DFT results

aminated monoclinic HfO2(001) (bridging NH2: 3.8 nm⁻², bridging OH: 3.8 nm⁻²), surface Hf atom (bonded to 5 O and N, and to N of the adsorbate; 1.2 Å below the adsorbate-free surface's top heavy atom) beside intact adsorbed aniline, coverage 0.95 per nm² by r²SCAN+rVV10 (remark: the surface is metastable, as it has a lower form) → min. Hf-O bond distance 1.99 angstrom, largest bond length d(Hf–O) 2.24 angstrom, interatomic distance between bonded Hf and N atoms 2.22 angstrom, distance from surface Hf to the bonded N atom of the adsorbate 2.56 angstrom